Calculated properties

Zr-site Sc (Sc_Zr) in Zr2Pd9Zn in P4/mmm, #123 (1 out of 4) was studied in LDA (remark: doubtful: it includes the strain energy of another functional's geometry), where its ΔE_sub equals 0.04 eV.